First-principles data

compound  system  theory  remark  result
gaseous Hf(iPr)(OMe)2  name: isopropyldimethoxohafnium  ωB97M-V//ωB97X-D3(BJ)  not checked against measurements  adiabatic ionization energy (rearranged cation) 5.46 eV
gaseous AlCl(OCH2CF3)  name: chloro(2,2,2-trifluoroethoxo)aluminium  ωB97M-V//ωB97X-D3(BJ)  not checked against measurements  adiabatic ionization energy (rearranged cation) 6.51 eV
gaseous CH2SH  name: sulfanylmethyl radical  ωB97M-V//ωB97X-D3(BJ)  -  adiabatic IP 7.51 eV; adiabatic electron affinity EA_ad 0.54 eV
gaseous NbO2  name: niobium dioxide  CCSD(T)//ωB97X-D3(BJ)  -  adiabatic IP 7.79 eV
gaseous CuCl(C2H4)  name: chloro(ethylene)copper  ωB97M-V//ωB97X-D3(BJ)  not checked against measurements; unsure, as CCSD(T) disagrees; the double hybrid and the other functionals disagree  adiabatic IP 9.44 eV
gaseous AlH2(NHtBu)  name: (tert-butylamido)dihydridoaluminium  PBE0-D3(BJ)//ωB97X-D3(BJ)  not checked against measurements  adiabatic IP 8.16 eV
gaseous BHMe  name: hydrido(methyl)boron  ωB97M-V//ωB97X-D3(BJ)  -  adiabatic IP 6.84 eV
gaseous NbCl4(NHMe)  name: tetrachloro(methylamido)niobium  B2GP-PLYP-D3(BJ)//ωB97X-D3(BJ)  not checked against measurements; the ion is at best metastable  adiabatic IP 8.79 eV
gaseous FeCp(OH)  name: (cyclopentadienyl)(hydroxo)iron  ωB97M-V//ωB97X-D3(BJ)  not checked against measurements; a ground state's spin is unsure; spin-contaminated  adiabatic IP 7.95 eV
gaseous Ni(OAc)2  name: bis(acetato)nickel  B2GP-PLYP-D3(BJ)//ωB97X-D3(BJ)  not checked against measurements; a ground state's spin is unsure; spin-contaminated; an electronic state is unsure  adiabatic IP 9.05 eV
gaseous Cr(CO)2  name: dicarbonylchromium  B2GP-PLYP-D3(BJ)//ωB97X-D3(BJ)  this method's mean absolute error is over its lab check's limit  adiabatic IP 5.18 eV
gaseous CHFCl  name: chlorofluoromethyl radical  CCSD(T)//ωB97X-D3(BJ)  -  adiabatic IP 8.41 eV; adiabatic electron affinity EA_ad 1.15 eV
gaseous CHFBrI  name: bromofluoroiodomethane  r2SCAN-D4//ωB97X-D3(BJ)  not checked against measurements  adiabatic ionization energy (rearranged cation) 9.47 eV; VEA 0.25 eV; adiabatic electron affinity (anion is a weakly bound complex of fragments) 1.50 eV; VDE of the anion (dissociated into weakly bound fragments) 3.25 eV
gaseous CF3Br  name: bromotrifluoromethane  B2GP-PLYP-D3(BJ)//ωB97X-D3(BJ)  a structure keeps a stray imaginary mode  adiabatic IP 11.26 eV
gaseous CuF2  name: copper difluoride  B2GP-PLYP-D3(BJ)//ωB97X-D3(BJ)  not checked against measurements; a ground state's spin is unsure  adiabatic IP 13.60 eV
gaseous AlCl(NMe2)2  name: chlorobis(dimethylamido)aluminium  PBE0-D3(BJ)//ωB97X-D3(BJ)  not checked against measurements  adiabatic IP 7.74 eV; adiabatic electron affinity EA_ad 0.34 eV; anion VDE 1.52 eV
gaseous CBr2I2  name: dibromodiiodomethane  ωB97M-V//ωB97X-D3(BJ)  not checked against measurements  adiabatic ionization energy (rearranged cation) 9.15 eV; VEA 1.12 eV; adiabatic electron affinity EA_ad 1.86 eV; anion VDE 2.77 eV
gaseous ZrCl2Br2  name: dibromodichlorozirconium  ωB97M-V//ωB97X-D3(BJ)  not checked against measurements  adiabatic IP 10.45 eV; VEA 1.30 eV; adiabatic electron affinity EA_ad 1.82 eV; anion VDE 2.32 eV
gaseous Mo(OH)3  name: trihydroxomolybdenum  r2SCAN-D4//ωB97X-D3(BJ)  not checked against measurements; a ground state's spin is unsure  adiabatic IP 7.37 eV
gaseous Ni(vtms)(CO)  name: carbonyl(vinyltrimethylsilane)nickel  ωB97M-V//ωB97X-D3(BJ)  not checked against measurements  adiabatic ionization energy (rearranged cation) 6.39 eV
gaseous BHMe2  name: dimethylborane  r2SCAN-D4//ωB97X-D3(BJ)  -  adiabatic IP 9.90 eV
gaseous CCl  name: chloromethylidyne radical  B2GP-PLYP-D3(BJ)//ωB97X-D3(BJ)  -  adiabatic IP 8.89 eV; adiabatic electron affinity EA_ad 1.18 eV
gaseous La(OMe)  name: methoxolanthanum  B2GP-PLYP-D3(BJ)//ωB97X-D3(BJ)  not checked against measurements  adiabatic IP 5.38 eV
gaseous CH3OO  name: methylperoxyl radical  ωB97M-V//ωB97X-D3(BJ)  the ion is at best metastable  adiabatic IP 10.13 eV